Calculations on Mo$_{2}$NbCN$_{2}$ (No. 6) ((001)-plane biaxial strain: -3.6%, cell clamped out of plane) with DFT-PBE yield an electronic density of states near the Fermi level (within about 0.2 eV) of 0.373 states/eV per atom.
With TPSS, we obtain for GeTeO4 (Cmmm) a hole effective mass m$_{h}$* harmonically averaged over directions of 0.552 m₀.